crystal & symmetry & theory & calculated band gap [eV] \\
\hline
YInS$_{3}$ & #11 & r2SCANh & 3.0 \\